Computed values

According to r2SCAN, PdFr₄Si₂O₇ [P-1] has a nearest neighbours (Si–O) of 1.59 Å, a nearest neighbours (Pd–O) of 2.05 Å and a nearest neighbours (Fr–O) of 3.05 Å.